Relaxed structures from a DFT study of HfCp(NMe2)3 adsorbed on bare Si0.5Ge0.5(100), with buckled dimers (p(2×2))

They can include metastable forms and reference structures, such as a clean host or a free molecule. Learned potentials proposed many of the starting structures, and made any amorphous part.

A slab (C11Ge28H39HfN3Si28), relaxed in r2SCAN+rVV10 with the first 32 atoms held:
110
Lattice="11.0667 0 0 0 11.0667 0 0 0 34" pbc="T T F"
H 3.598 0.842 5.015
H 9.121 0.841 5.006
H 4.704 1.916 5.021
H 10.257 1.954 5.036
H 0.807 3.582 5.037
H 6.372 3.599 5.017
H 1.93 4.685 5.029
H 7.483 4.721 5.046
H 9.133 6.326 5.044
H 3.584 6.371 5
H 4.724 7.489 5.036
H 10.237 7.505 5.044
H 0.831 9.102 5.049
H 6.342 9.119 5.042
H 1.928 10.234 5.017
H 7.467 10.225 5.018
Ge 2.767 0 5.959
Ge 8.3 0 5.959
Si 0 2.767 5.959
Ge 5.533 2.767 5.959
Ge 2.767 5.533 5.959
Si 8.3 5.533 5.959
Si 0 8.3 5.959
Si 5.533 8.3 5.959
Si 1.383 1.383 7.343
Ge 6.917 1.383 7.343
Si 4.15 4.15 7.343
Ge 9.683 4.15 7.343
Si 1.383 6.917 7.343
Si 6.917 6.917 7.343
Ge 4.15 9.683 7.343
Ge 9.683 9.683 7.343
Si 5.533 0 8.72
Si 2.716 2.825 8.675
Si 0.061 5.52 8.702
Ge 5.543 5.52 8.72
Ge 2.762 8.256 8.746
Si 8.241 8.325 8.684
Ge 0.008 0.023 8.765
Ge 8.351 2.711 8.78
Ge 4.093 1.405 10
Si 6.933 4.112 10.037
Ge 9.64 6.895 9.953
Si 1.398 9.664 10.071
Si 9.739 1.378 10.231
Si 1.386 4.158 10.151
Ge 4.176 6.904 10.225
Ge 6.888 9.691 10.17
Si 8.276 5.513 11.298
Ge 5.498 2.806 11.414
Ge 11.004 8.305 11.408
Si 2.75 11.048 11.371
Ge 8.322 0.013 11.644
Si 0.059 2.768 11.552
Si 5.53 8.315 11.628
Ge 2.789 5.477 11.672
Si 7.028 6.846 12.744
Si 1.517 1.39 12.849
Ge 9.61 4.168 12.823
Si 4.054 9.751 12.863
Ge 6.97 1.569 12.998
Ge 1.468 7.087 13.014
Si 9.639 9.572 12.991
Ge 4.258 4.072 13.098
Si 4.858 0.735 13.633
Si 10.427 6.242 13.584
Si 0.644 10.44 13.61
Si 6.283 5.078 14.102
Ge 8.659 7.754 14.297
Ge 3.166 2.255 14.503
Ge 7.976 3.276 14.53
Ge 2.347 8.932 14.477
H 6.829 9.652 14.948
H 4.036 6.426 14.97
H 5.237 7.723 15.006
C 4.857 6.857 15.557
H 7.92 10.876 15.616
N 5.943 5.862 15.765
C 7.08 10.204 15.856
H 6.216 10.857 16.089
H 4.547 4.298 16.187
H 9.478 4.825 16.242
H 10.672 7.247 16.369
H 4.454 7.187 16.512
C 5.412 4.787 16.649
H 6.184 4.035 16.816
C 9.392 5.548 17.043
Hf 7.471 7.279 17.049
N 7.364 9.325 16.963
C 10.013 6.817 17.107
H 5.101 5.215 17.6
H 5.073 9.092 17.779
H 8.516 10.721 18.064
C 8.634 5.374 18.222
C 7.605 10.112 18.161
C 9.632 7.434 18.314
H 6.772 10.803 18.354
H 8.058 4.496 18.473
N 5.979 7.325 18.504
H 3.952 7.947 18.533
C 4.967 8.37 18.586
H 9.938 8.415 18.646
C 8.778 6.544 19.009
H 7.709 9.472 19.039
H 5.031 8.906 19.545
H 6.41 5.554 19.59
H 4.723 6.059 19.642
C 5.76 6.426 19.623
H 8.336 6.725 19.975
H 5.92 6.938 20.586
